Lu$_{2}$Co$_{3}$NiSi$_{4}$ (space group No. 24); DFT-HSE06 (remark: doubtful: it includes the strain energy of another functional's geometry); formation energy -0.69 eV per atom
rutile vanadium dioxide (space group No. 136), [110] axis strained uniaxially by +2.4%; DFT-r2SCAN; magnetization M 0.33 Bohr magnetons per atom
RhNiCuPt$_{2}$ (space group No. 156), under an applied pressure of 3 GPa; BEEF-vdW; magnetization M 0.52 Bohr magnetons per atom
Ta3Nb2CrC6 (space group P3m1); MS-PBEl; magnetization M 0.17 Bohr magnetons per atom
Pt$_{3}$AgIn$_{2}$ (space group No. 123); DFT (LDA); electronic density of states near the Fermi level (within about 0.2 eV) 0.396 states/eV per atom
LaYAg3Zn (space group Cm), +2% biaxial strain in the (100) plane; MGGAC; electronic density of states near the Fermi level (within about 0.2 eV) 0.757 states/eV per atom
Ti$_{3}$ZrBi$_{2}$P$_{2}$ (space group No. 187), under an applied pressure of 10 GPa; DFT-HSE06; volume 17.8 A^3/atom
NbRuO4 (space group Cmmm); PET-OMat-S (machine-learned potential); bulk modulus 216 GPa